First-principles data

Measurements on SiO2 (amorphous) find an ionisation energy of 9.4 eV. We ran r2SCAN on a (310) slab of silicon(IV) oxide (SiO2) (I-42d, #122) and found that its ionization energy is 7.6 eV. When As3Cr2In (P3, #143) is calculated with r2SCAN+rVV10 (remark: the magnetic order is undecided), the magnetic moment is 0.4 μ_B/atom. We ran r2SCAN+rVV10 on As4Br2O12Sr3 (P-3, #147) and found that its mass density is 4.50 g/cc, its decomposition energy ΔEd (compound minus competing phases) is 21 meV per atom and its E_coh per atom is 4.67 eV per atom. When Hf2Mo2N (P3, #143) is calculated with r2SCAN, the E_f is -0.8 eV per atom. We ran r2SCAN on BGeO3 (C2, #5) and found that its E_f is -2.0 eV per atom. We ran r2SCAN+rVV10 on LiMnPb4S11Ta5 (R3m, #160) and found that its stabilisation energy of spiral magnetic order with respect to the lowest-energy collinear order is 15.8 meV per magnetic atom, its spin-spiral period is 10 Å, its deviation from collinearity of the nearest mutually rotated spins in the spin spiral is 60 degrees and its magnitude of the spin-spiral wave vector q is 357 ° per nm. When FeMn2S3 (I-4m2, #119) (double counting: fixed, bands: pbesol, kelvin: 600) is calculated with PBEsol+DMFT at 600 K with a fixed double counting, the share of the density of states projected onto magnetic ions at the poorer gap edge in dynamical mean-field theory (0 if there is no gap or a wide band sets it) is 0.00 % and the DMFT average long-lived local moment per Mn atom is 4.39 Bohr magnetons. When Au2HgIn (Pmmn, #59) is calculated with r2SCAN+rVV10, the volume per atom is 22 Å³/atom. When Sc3BSe6 (C2/m) is calculated with r2SCAN+rVV10, the volume per atom is 23 Å³/atom. When CuH6RaRh (P63/m, #176) is calculated with r2SCAN, the mass density is 6.41 g/cc. When AlCaO2 (P21/c, #14) is calculated with r2SCAN, the volume per atom is 13 Å³/atom. When MgP4Pd5 (P4/mmm, #123) is calculated with r2SCAN+rVV10, the magnetic moment is 0.0 μ_B/atom.